{"formula": "Ti4Ni7Ge6", "sg": "Im-3m", "xc": "vdW-DF3-opt1", "average DOS within approximately ±0.4 eV of the Fermi level [states/eV per atom]": 0.895}
{"formula": "Co₄PtNi₃ intermetallic", "sg": "Pmma, orthorhombic", "case": "substitutional zinc on the nickel site (site 3 of 3), 1/12 substitution", "xc": "r2SCAN", "average DOS within approximately ±0.4 eV of the Fermi level [states/eV per atom]": 0.831, "spin polarisation of the electronic states near the Fermi level [%]": -68.06, "total spin moment ms of the cell [μ_B]": 40.32, "highest spin moment of any atom [μ_B]": 2.065}